DFT results

vacant O site near the boundary between non-crystalline SiO2 and non-crystalline InGaZnO4, distance to interface 1 = 0.8 Å, in a-InGaZnO4, nearest neighbors 1 × Ga, 1 × In, 1 × Si / HISS (remark: one site in one model; shallow levels aren't counted; a lower structure may be missing) / stable charge across the gap of amorphous InGaZnO4: 2 e
Ti on Ga's site with added H near the interface of amorphous Al2O3 on amorphous InGaZnO4, 2.2 Å into the amorphous InGaZnO4 from interface 1 / HSE06 hybrid DFT (remark: one site in one model; shallow levels aren't counted) / stable charge across the gap of amorphous InGaZnO4: 2 e
hydrogen interstitial close to the amorphous HfO2/amorphous InGaZnO4 interface, depth of 3.3 Å in amorphous HfO2 from interface 2, 1 O neighbor(s) in charge state +1, 1 Hf and 1 In neighbor(s) in charge state -1 / TASK (remark: one site in one model; shallow levels aren't counted) / stable charge across the gap of amorphous InGaZnO4: 1 e